Simulation summary

CaCoGe (Pnma, no. 62), transition: Néel by r2SCAN disordered spins, mean field → mean-field Néel temperature from disordered spins 348 K